First-principles data

[r2SCAN+SOC] Zr4Ag4Al3Ga [Imm2] (remark: doubtful: it includes the strain energy of another functional's geometry): energy relative to the composition-weighted average of ZrAgAl and ZrAgGa in their P-6m2 forms = -0.242 meV/atom